Calculated properties

[DFT-r2SCAN] PdNb2Se3S3 (No. 8) (remark: doubtful: it includes the strain energy of another functional's geometry): mixing energy relative to PdNb2S6 and PdNb2Se6 in the C2/m structure = -2.009 meV per atom